formula & symmetry & functional & remark & highest phonon wavenumber at q = 0 (without LO–TO splitting) [cm^-1] \\
\hline
Au$_{6}$Al & R$\bar{3}$ & SevenNet-l3i5 (machine-learned potential) & without LO-TO splitting & 260 \\